Within PW91, KO4I (I41/a) (on the lattice of KO4Br) is found to have an orientationally averaged effective hole mass (harmonic average) of 5.545 m_e.
Within vdW-DF2, tetragonal Sc2TaVO8 (I-4) is found to have an orientationally averaged effective hole mass (harmonic average) of 2.155 m_e.
Within PBE+D3(BJ), Li3Cl2F (I4/mmm) (remark: doubtful) is found to have an orientationally averaged effective hole mass (harmonic average) of 1.063 m_e.
Within PBE, a two-dimensional crystal of AgP2BiSe6 (ε_biax = +1.5% in plane) (remark: doubtful) is found to have an orientationally averaged effective hole mass (harmonic average) of 0.703 m_e.
tetragonal SnSiC2 (P-4m2) (fixed GeSiC2 cell) was studied in PBE, where its orientationally averaged effective hole mass (harmonic average) equals 0.421 m_e.
Within rVV10, ReLi2Cl6 (R-3) (remark: not the ground state) is found to have an orientationally averaged effective hole mass (harmonic average) of 2.130 m_e, a GH of 11.52 GPa, an isotropic Young's modulus in the Voigt–Reuss–Hill (VRH) scheme of 29.94 GPa, an elastic modulus C11 of 36.35 GPa, an elastic modulus C12 of 16.24 GPa and an elastic modulus C13 of 17.07 GPa.
Within PBEsol, a two-dimensional crystal of W2MoS4Se2 (ε_biax = +4% in plane) is found to have an orientationally averaged effective hole mass (harmonic average) of 1.558 m_e, an E(ε) − E(0) of 45.05 meV atom⁻¹ and an average in-plane stress σ2D (+ tensile, − compressive) of 5.813 N/m.
tetragonal YSc2InN4 (I4/mmm) (uniaxial strain ∥ [110]: -2.4%) was studied in PBEsol (remark: doubtful), where its orientationally averaged effective hole mass (harmonic average) equals 0.417 m_e.
Within r2SCAN, monoclinic TaNb2VO10 (Pm) (uniaxial strain ∥ [010]: -2%) is found to have an orientationally averaged effective hole mass (harmonic average) of 2.671 m_e, an E(ε) − E(0) of 4.058 meV atom⁻¹ and a uniaxial normal stress (compression negative) of -4.631 GPa.
cubic perovskite AgTaO3 was studied in PBEsol, where its orientationally averaged effective hole mass (harmonic average) equals 1.624 m_e.
Within PBEsol, tetragonal KYHf2O6 (P4/mmm) (remark: doubtful) is found to have an orientationally averaged effective hole mass (harmonic average) of 1.248 m_e.
Within PBEsol, AlBN2 (P3m1) (at 20 GPa) is found to have an orientationally averaged effective hole mass (harmonic average) of 1.005 m_e.
monoclinic Pb5Se2Te3 (C2/m) ((001) in-plane biaxial strain of +0.5%) was studied in PBEsol, where its orientationally averaged effective hole mass (harmonic average) equals 0.106 m_e, its E(ε) − E(0) equals 0.461 meV atom⁻¹ and its mean biaxial stress (tension positive) equals 0.484 GPa.
Within LDA, cubic Cs2ScTlCl6 (Fm-3m) ((001) in-plane biaxial strain of +0.8%) is found to have an orientationally averaged effective hole mass (harmonic average) of 0.602 m_e, an E(ε) − E(0) of 0.854 meV atom⁻¹ and a mean biaxial stress (tension positive) of 0.539 GPa.
trigonal MgCdTe2 (P3m1) (+1.5% (0001) biaxial strain, out-of-plane dimension fixed) was studied in WC, where its orientationally averaged effective hole mass (harmonic average) equals 0.384 m_e.
InGa2Al2As5 (R3m) was studied in PBEsol (remark: doubtful: the gap is so narrow that the bands may be inverted), where its orientationally averaged effective hole mass (harmonic average) equals 0.102 m_e.
orthorhombic In4GaP5 (Imm2) (uniaxial strain ∥ [001]: -1.2%) was studied in LDA, where its orientationally averaged effective hole mass (harmonic average) equals 0.132 m_e.
Within GLLB-SC, SnO2 (P3221) (remark: doubtful) is found to have an orientationally averaged effective hole mass (harmonic average) of 3.278 m_e.
Within PBEsol, monoclinic In2GeSiO7 (Cm) (sheared by +6.75% between the [001] and [010] axes) (remark: doubtful) is found to have an orientationally averaged effective hole mass (harmonic average) of 2.592 m_e.
Within PBEsol, NaAsF6 (R-3) is found to have an orientationally averaged effective hole mass (harmonic average) of 4.258 m_e.
Within r2SCAN, rhombohedral ScBiO3 (R32) is found to have an orientationally averaged effective hole mass (harmonic average) of 0.770 m_e.
Within r2SCAN, rhombohedral SbScAl2O6 (R3) is found to have an orientationally averaged effective hole mass (harmonic average) of 1.500 m_e.
monoclinic Ti3SiO8 (P2/m) ((001) in-plane biaxial strain of -1.2%) was studied in PBEsol, where its orientationally averaged effective hole mass (harmonic average) equals 2.407 m_e, its E(ε) − E(0) equals 3.258 meV atom⁻¹ and its mean biaxial stress (tension positive) equals -4.177 GPa.
Within r2SCAN+rVV10, trigonal HfSnO4 (P-3m1) (remark: doubtful) is found to have an orientationally averaged effective hole mass (harmonic average) of 3.106 m_e.